DFT results

DFT (LDA) predicts that Cd1 Mg1 S1 Se1 [Pmm2] has an enthalpy of mixing ΔH_mix from the Pmmn end members MgCdS₂ and MgCdSe₂ of 18.76 meV/atom.